detailed balance with unit sticking on optB88-vdW//rev-vdW-DF2 gives TiCl3 adsorbed on N/Ti-terminated TiN(100) (remark: the same calculation in rev-vdW-DF2 missed its lab check on binding energies) a log10 of the desorption rate constant in s⁻¹ (200 °C) of -17.4, a log10 of the desorption rate constant in s⁻¹ (300 °C) of -11.2 and a log10 of the desorption rate constant in s⁻¹ (400 °C) of -7.0.
detailed balance with unit sticking on r2SCAN+rVV10//rev-vdW-DF2 gives an adsorbed bromine atom on TiSi(210) with Si termination (unit cell with b < c < a) (remark: the same calculation in rev-vdW-DF2 missed its lab check on binding energies) a log10 of the desorption rate constant in s⁻¹ (200 °C) of -20.6, a log10 of the desorption rate constant in s⁻¹ (300 °C) of -14.6 and a log10 of the desorption rate constant in s⁻¹ (400 °C) of -10.4.
detailed balance with unit sticking on optB88-vdW//rev-vdW-DF2 predicts that cyclo[CH2CH2CH2CH2CH2] adsorbate on the Al-terminated (100) surface of RuAl (remark: the same calculation in rev-vdW-DF2 missed its lab check on binding energies) has a log10 of the desorption rate constant in s⁻¹ (200 °C) of 10.8, a log10 of the desorption rate constant in s⁻¹ (300 °C) of 11.6 and a log10 of the desorption rate constant in s⁻¹ (400 °C) of 12.1.
detailed balance with unit sticking on rev-vdW-DF2 gives cyclo[C(CH2CH3)(SiH3)CHCHCHCH] adsorbed on Si-terminated IrSi(011) (axes b < a < c) (remark: this method missed its lab check on binding energies) a log10 of the desorption rate constant in s⁻¹ (200 °C) of 0.8, a log10 of the desorption rate constant in s⁻¹ (300 °C) of 4.0 and a log10 of the desorption rate constant in s⁻¹ (400 °C) of 6.2.
detailed balance with unit sticking on rev-vdW-DF2 gives Al(C2H5)2(2,4-pentanedionate) on CoAl(110) with Al/Co termination (acac: acetylacetonate) (remark: this method missed its lab check on binding energies; the program warned about an electronic state) a log10 of the desorption rate constant in s⁻¹ (200 °C) of 0.5, a log10 of the desorption rate constant in s⁻¹ (300 °C) of 4.1 and a log10 of the desorption rate constant in s⁻¹ (400 °C) of 6.6.
detailed balance with unit sticking on r2SCAN+rVV10//rev-vdW-DF2 predicts that CH3CH(CH3)NH2 on the Al/Ni-terminated (110) surface of NiAl (remark: the same calculation in rev-vdW-DF2 missed its lab check on binding energies) has a log10 of the desorption rate constant in s⁻¹ (200 °C) of 4.4, a log10 of the desorption rate constant in s⁻¹ (300 °C) of 6.5 and a log10 of the desorption rate constant in s⁻¹ (400 °C) of 8.0.
detailed balance with unit sticking on rev-vdW-DF2 predicts that SiCl2/Ir(111) (remark: this method missed its lab check on binding energies) has a log10 of the desorption rate constant in s⁻¹ (200 °C) of -19.5, a log10 of the desorption rate constant in s⁻¹ (300 °C) of -13.1 and a log10 of the desorption rate constant in s⁻¹ (400 °C) of -8.7.
detailed balance with unit sticking on RPBE//rev-vdW-DF2 predicts that WOI2/t-WSi2(112) (Si-terminated) (remark: the same calculation in rev-vdW-DF2 missed its lab check on binding energies; the surface itself rearranges; some starts fell apart, so it may be short-lived) has a log10 of the desorption rate constant in s⁻¹ (200 °C) of -11.9, a log10 of the desorption rate constant in s⁻¹ (300 °C) of -6.4 and a log10 of the desorption rate constant in s⁻¹ (400 °C) of -2.7.
detailed balance with unit sticking on rev-vdW-DF2 gives cyclo[CH2CH2CH2CHCH] adsorbed on Al/Rh-terminated RhAl(110) (remark: this method missed its lab check on binding energies) a log10 of the desorption rate constant in s⁻¹ (200 °C) of 5.4, a log10 of the desorption rate constant in s⁻¹ (300 °C) of 7.5 and a log10 of the desorption rate constant in s⁻¹ (400 °C) of 9.0.
detailed balance with unit sticking on RPBE//rev-vdW-DF2 predicts that RuOF3/Ru(0001) (remark: the same calculation in rev-vdW-DF2 missed its lab check on binding energies) has a log10 of the desorption rate constant in s⁻¹ (200 °C) of -13.4, a log10 of the desorption rate constant in s⁻¹ (300 °C) of -7.8 and a log10 of the desorption rate constant in s⁻¹ (400 °C) of -3.9.
detailed balance with unit sticking on optB88-vdW//rev-vdW-DF2 predicts that SiH3Br/Mo(111) (remark: the same calculation in rev-vdW-DF2 missed its lab check on binding energies) has a log10 of the desorption rate constant in s⁻¹ (200 °C) of -5.4, a log10 of the desorption rate constant in s⁻¹ (300 °C) of -1.7 and a log10 of the desorption rate constant in s⁻¹ (400 °C) of 0.8.
detailed balance with unit sticking on r2SCAN+rVV10//rev-vdW-DF2 predicts that HCHO/TaSi2(10-12) (Si-terminated) (remark: the same calculation in rev-vdW-DF2 missed its lab check on binding energies; the surface itself rearranges) has a log10 of the desorption rate constant in s⁻¹ (200 °C) of -4.8, a log10 of the desorption rate constant in s⁻¹ (300 °C) of -0.9 and a log10 of the desorption rate constant in s⁻¹ (400 °C) of 1.8.
detailed balance with unit sticking on rev-vdW-DF2 predicts that Cu(dmap)2 adsorbed on Cu(111) (dmap: 1-dimethylamino-2-propoxide) (remark: this method missed its lab check on binding energies) has a log10 of the desorption rate constant in s⁻¹ (200 °C) of -5.4, a log10 of the desorption rate constant in s⁻¹ (300 °C) of -1.3 and a log10 of the desorption rate constant in s⁻¹ (400 °C) of 1.5.
detailed balance with unit sticking on RPBE//rev-vdW-DF2 predicts that the C2H4 adsorbate on an ε-TaN(10-11) slab with N termination (remark: the same calculation in rev-vdW-DF2 missed its lab check on binding energies) has a log10 of the desorption rate constant in s⁻¹ (200 °C) of 3.2, a log10 of the desorption rate constant in s⁻¹ (300 °C) of 5.5 and a log10 of the desorption rate constant in s⁻¹ (400 °C) of 7.1.
detailed balance with unit sticking on r2SCAN+rVV10//rev-vdW-DF2 predicts that CH2C(OH)CHCO adsorbed on Rh(111) (remark: the same calculation in rev-vdW-DF2 missed its lab check on binding energies; the slab's lower magnetic state isn't used) has a log10 of the desorption rate constant in s⁻¹ (200 °C) of -18.1, a log10 of the desorption rate constant in s⁻¹ (300 °C) of -11.5 and a log10 of the desorption rate constant in s⁻¹ (400 °C) of -6.9.
detailed balance with unit sticking on r2SCAN+rVV10//rev-vdW-DF2 predicts that SiFI3/NiSi2(111) (Si-terminated) (remark: the same calculation in rev-vdW-DF2 missed its lab check on binding energies) has a log10 of the desorption rate constant in s⁻¹ (200 °C) of 10.9, a log10 of the desorption rate constant in s⁻¹ (300 °C) of 11.9 and a log10 of the desorption rate constant in s⁻¹ (400 °C) of 12.6.
detailed balance with unit sticking on rev-vdW-DF2 gives MoF5 on Si-terminated h-MoSi2(10-11) (remark: this method missed its lab check on binding energies; the surface itself rearranges) a log10 of the desorption rate constant in s⁻¹ (200 °C) of -5.1, a log10 of the desorption rate constant in s⁻¹ (300 °C) of -0.9 and a log10 of the desorption rate constant in s⁻¹ (400 °C) of 2.0.
detailed balance with unit sticking on r2SCAN+rVV10//rev-vdW-DF2 gives SiH3N(C(CH3)(NCH(CH3)2))(CH(CH3)2) on the Co/Si-terminated CoSi2(110) surface (remark: the same calculation in rev-vdW-DF2 missed its lab check on binding energies; some starts fell apart, so it may be short-lived) a log10 of the desorption rate constant in s⁻¹ (200 °C) of 10.1, a log10 of the desorption rate constant in s⁻¹ (300 °C) of 11.5 and a log10 of the desorption rate constant in s⁻¹ (400 °C) of 12.4.
detailed balance with unit sticking on optB88-vdW//rev-vdW-DF2 gives PF3 adsorbed on Ni-terminated δ-Ni2Si(100) (axes b < a < c) (remark: the same calculation in rev-vdW-DF2 missed its lab check on binding energies) a log10 of the desorption rate constant in s⁻¹ (200 °C) of 0.1, a log10 of the desorption rate constant in s⁻¹ (300 °C) of 2.9 and a log10 of the desorption rate constant in s⁻¹ (400 °C) of 4.8.
detailed balance with unit sticking on optB88-vdW//rev-vdW-DF2 gives SiH4 adsorbed on Si-terminated C49-TiSi2(021) (axes a < c < b) (remark: the same calculation in rev-vdW-DF2 missed its lab check on binding energies) a log10 of the desorption rate constant in s⁻¹ (200 °C) of 13.2, a log10 of the desorption rate constant in s⁻¹ (300 °C) of 13.5 and a log10 of the desorption rate constant in s⁻¹ (400 °C) of 13.6.
detailed balance with unit sticking on r2SCAN+rVV10//rev-vdW-DF2 gives atomic F adsorbed on Ni/Si-terminated NiSi(010) (axes b < a < c) (remark: the same calculation in rev-vdW-DF2 missed its lab check on binding energies) a log10 of the desorption rate constant in s⁻¹ (200 °C) of -43.0, a log10 of the desorption rate constant in s⁻¹ (300 °C) of -33.0 and a log10 of the desorption rate constant in s⁻¹ (400 °C) of -25.9.
detailed balance with unit sticking on rev-vdW-DF2 predicts that HCHO on the Ru/Si-terminated CsCl-type RuSi(110) surface (remark: this method missed its lab check on binding energies) has a log10 of the desorption rate constant in s⁻¹ (200 °C) of 7.8, a log10 of the desorption rate constant in s⁻¹ (300 °C) of 9.4 and a log10 of the desorption rate constant in s⁻¹ (400 °C) of 10.5.
detailed balance with unit sticking on r2SCAN+rVV10//rev-vdW-DF2 predicts that CH3CH2CH3 adsorbed on Si-terminated HfSi(210) (axes b < c < a) (remark: the same calculation in rev-vdW-DF2 missed its lab check on binding energies) has a log10 of the desorption rate constant in s⁻¹ (200 °C) of 10.2, a log10 of the desorption rate constant in s⁻¹ (300 °C) of 11.0 and a log10 of the desorption rate constant in s⁻¹ (400 °C) of 11.6.
detailed balance with unit sticking on rev-vdW-DF2 gives Sc(Me-amd)3 adsorbed on Al/Sc-terminated Al3Sc(111) (Me-amd: N,N'-dimethylacetamidinate) (remark: this method missed its lab check on binding energies) a log10 of the desorption rate constant in s⁻¹ (200 °C) of -3.9, a log10 of the desorption rate constant in s⁻¹ (300 °C) of 0.8 and a log10 of the desorption rate constant in s⁻¹ (400 °C) of 4.1.
detailed balance with unit sticking on rev-vdW-DF2 gives MoF4/Mo5Si3(110) (Si-terminated) (remark: this method missed its lab check on binding energies) a log10 of the desorption rate constant in s⁻¹ (200 °C) of -7.7, a log10 of the desorption rate constant in s⁻¹ (300 °C) of -3.0 and a log10 of the desorption rate constant in s⁻¹ (400 °C) of 0.2.
detailed balance with unit sticking on RPBE//rev-vdW-DF2 predicts that AlCpI2 adsorbed on Al-terminated Al3Ti(110) (remark: the same calculation in rev-vdW-DF2 missed its lab check on binding energies; some starts fell apart, so it may be short-lived) has a log10 of the desorption rate constant in s⁻¹ (200 °C) of 7.7, a log10 of the desorption rate constant in s⁻¹ (300 °C) of 9.4 and a log10 of the desorption rate constant in s⁻¹ (400 °C) of 10.6.
detailed balance with unit sticking on r2SCAN+rVV10//rev-vdW-DF2 gives CH3Cl adsorbed on Si-terminated ZrSi2(021) (axes c < a < b) (remark: the same calculation in rev-vdW-DF2 missed its lab check on binding energies) a log10 of the desorption rate constant in s⁻¹ (200 °C) of 10.8, a log10 of the desorption rate constant in s⁻¹ (300 °C) of 11.5 and a log10 of the desorption rate constant in s⁻¹ (400 °C) of 12.0.
detailed balance with unit sticking on rev-vdW-DF2 predicts that atomic F adsorbed on Mo/N-terminated β-Mo2N(001) (remark: this method missed its lab check on binding energies) has a log10 of the desorption rate constant in s⁻¹ (200 °C) of -41.8, a log10 of the desorption rate constant in s⁻¹ (300 °C) of -32.0 and a log10 of the desorption rate constant in s⁻¹ (400 °C) of -25.1.
detailed balance with unit sticking on RPBE//rev-vdW-DF2 gives (110)-oriented γ-TiAl with Al(N(CH3)2)2Br adsorbed on its Al-terminated surface (remark: the same calculation in rev-vdW-DF2 missed its lab check on binding energies) a log10 of the desorption rate constant in s⁻¹ (200 °C) of 5.8, a log10 of the desorption rate constant in s⁻¹ (300 °C) of 8.3 and a log10 of the desorption rate constant in s⁻¹ (400 °C) of 9.9.
detailed balance with unit sticking on rev-vdW-DF2 gives CH3C(CH2)OH adsorbed on Ni(111) (remark: this method missed its lab check on binding energies) a log10 of the desorption rate constant in s⁻¹ (200 °C) of 5.6, a log10 of the desorption rate constant in s⁻¹ (300 °C) of 7.7 and a log10 of the desorption rate constant in s⁻¹ (400 °C) of 9.1.
detailed balance with unit sticking on r2SCAN+rVV10//rev-vdW-DF2 gives Zn(N(CH3)2)(C2H5) adsorbed on W(110) (remark: the same calculation in rev-vdW-DF2 missed its lab check on binding energies; some starts fell apart, so it may be short-lived) a log10 of the desorption rate constant in s⁻¹ (200 °C) of -15.3, a log10 of the desorption rate constant in s⁻¹ (300 °C) of -9.6 and a log10 of the desorption rate constant in s⁻¹ (400 °C) of -5.5.
detailed balance with unit sticking on RPBE//rev-vdW-DF2 predicts that SiH3CH2CHCH2 adsorbed on Si-terminated PtSi(011) (axes b < a < c) (remark: the same calculation in rev-vdW-DF2 missed its lab check on binding energies) has a log10 of the desorption rate constant in s⁻¹ (200 °C) of 10.5, a log10 of the desorption rate constant in s⁻¹ (300 °C) of 11.8 and a log10 of the desorption rate constant in s⁻¹ (400 °C) of 12.8.